Simulation summary

With r²SCAN+U, we obtain for TlCrVCl6 [C2/m] a ρ of 3.54 g/cm3. With r²SCAN+rVV10, we obtain for In2SnTeBr2 [Cmmm] a ρ of 5.58 g/cm3, an energy above the convex hull of competing phases of 52 meV atom⁻¹ and a cohesion energy of 2.93 eV atom⁻¹. Calculations on TbAsS [Pnma] with DFT-PBE yield a ρ of 6.96 g/cm3, an energy above the convex hull of competing phases of -71 meV atom⁻¹ and a density of states at the Fermi energy of 0.01 per eV per atom. Calculations on ErMo2GaAl3 [Fmm2] with DFT-r2SCAN yield a ρ of 7.17 g/cm3, an energy above the convex hull of competing phases of 32 meV atom⁻¹ and a density of states at the Fermi energy of 0.41 per eV per atom. Experimentally, AlTaO4 (alumotantite, Pbcn) has a density of 7.47 g/cm³. With DFT-r2SCAN, we obtain for aluminium tantalate [C2/m] a ρ of 6.41 g/cm3, an energy above the convex hull of competing phases of 7 meV atom⁻¹ and a cohesion energy of 7.02 eV atom⁻¹. With DFT-r2SCAN, we obtain for ThMnNiGe2 [P42/mmc] a ρ of 9.19 g/cm3, a cohesion energy of 4.94 eV atom⁻¹ and a density of states at the Fermi energy of 0.535 per eV per atom. Calculations on Cr2IrN [P-3m1] with DFT-r2SCAN yield a ρ of 11.72 g/cm3, an energy above the convex hull of competing phases of 136 meV atom⁻¹, a cohesion energy of 5.13 eV atom⁻¹ and a density of states at the Fermi energy of 0.44 per eV per atom. With DFT-PBE, we obtain for KIr2S4 [P2/m] (no spin) a ρ of 5.62 g/cm3, a cohesion energy of 4.54 eV atom⁻¹ and a density of states at the Fermi energy of 0.87 per eV per atom. Calculations on W3S14 [Cm] with r²SCAN+rVV10 yield a ρ of 4.22 g/cm3, an energy above the convex hull of competing phases of 45 meV atom⁻¹ and a cohesion energy of 4.46 eV atom⁻¹. With r²SCAN+rVV10, we obtain for CsSn2Cl5 [I4/mcm] a ρ of 3.79 g/cm3, an energy above the convex hull of competing phases of -12 meV atom⁻¹ and a cohesion energy of 3.33 eV atom⁻¹. With r²SCAN+rVV10, we obtain for KAg3S2 [P-3m1] a ρ of 4.61 g/cm3, an energy above the convex hull of competing phases of 59 meV atom⁻¹ and a cohesion energy of 3.20 eV atom⁻¹. Calculations on copper manganese arsenide [Amm2] with DFT-r2SCAN yield a ρ of 6.44 g/cm3, an energy above the convex hull of competing phases of 201 meV atom⁻¹, a cohesion energy of 3.43 eV atom⁻¹ and a density of states at the Fermi energy of 0.14 per eV per atom. Calculations on TlPbBiF6 [P-6] with DFT-r2SCAN yield a ρ of 8.62 g/cm3, an energy above the convex hull of competing phases of 15 meV atom⁻¹ and a cohesion energy of 3.82 eV atom⁻¹. Calculations on ScTi2AlGe [P4/nmm] with DFT-PBE yield a ρ of 4.50 g/cm3, an energy above the convex hull of competing phases of 5 meV atom⁻¹, a cohesion energy of 4.96 eV atom⁻¹ and a density of states at the Fermi energy of 0.94 per eV per atom. Calculations on Rb2KOsO4 [I4/mmm] with DFT-r2SCAN yield a ρ of 4.99 g/cm3 and a cohesion energy of 4.24 eV atom⁻¹. With r²SCAN+rVV10, we obtain for Cs4HgBi2 [P21/m] a ρ of 5.58 g/cm3, an energy above the convex hull of competing phases of 7 meV atom⁻¹ and a cohesion energy of 1.80 eV atom⁻¹. Calculations on ScVFeSi2 [C2/m] (no spin) with DFT-r2SCAN yield a ρ of 4.86 g/cm3, a cohesion energy of 5.00 eV atom⁻¹ and a density of states at the Fermi energy of 0.629 per eV per atom. With DFT-r2SCAN, we obtain for Ba3CrN3 [P63/m] a ρ of 5.12 g/cm3, an energy above the convex hull of competing phases of -44 meV atom⁻¹ and a cohesion energy of 4.36 eV atom⁻¹. Calculations on Mg2CuAl3 [P63/mmc] with DFT-r2SCAN yield a ρ of 3.18 g/cm3, an energy above the convex hull of competing phases of 15 meV atom⁻¹, a cohesion energy of 3.13 eV atom⁻¹ and a density of states at the Fermi energy of 0.33 per eV per atom. Calculations on Mn3RhN antiperovskite with DFT-r2SCAN yield a ρ of 7.73 g/cm3, an energy above the convex hull of competing phases of -28 meV atom⁻¹, a cohesion energy of 4.50 eV atom⁻¹ and a density of states at the Fermi energy of 0.39 per eV per atom. With DFT-r2SCAN, we obtain for LuPt2In [Imm2] a ρ of 15.19 g/cm3, an energy above the convex hull of competing phases of 42 meV atom⁻¹, a cohesion energy of 5.54 eV atom⁻¹ and a density of states at the Fermi energy of 0.41 per eV per atom. With r²SCAN+rVV10, we obtain for CsLi3Hg2S4 [Cmme] a ρ of 4.66 g/cm3, an energy above the convex hull of competing phases of 42 meV atom⁻¹ and a cohesion energy of 2.94 eV atom⁻¹. With r²SCAN+rVV10, we obtain for (P4S4)(NH3)2 [P1] a ρ of 1.82 g/cm3, an energy above the convex hull of competing phases of 58 meV atom⁻¹ and a cohesion energy of 3.37 eV atom⁻¹. With DFT-r2SCAN, we obtain for Tl5BiO4 [P-1] (no spin) a ρ of 9.02 g/cm3 and a cohesion energy of 3.20 eV atom⁻¹.